formula & space group & method & result \\
\hline
ordered ZnSn0.5Si0.5SbP & P1, triclinic & MS-B86bl & atomic volume 24.9 A^3/atom \\
Mo$_{5}$Ru & P4/mmm, #123 & DFT-PBEsol & ρλ figure of merit for c-axis transport 11.04 10⁻¹⁶ Ω m² \\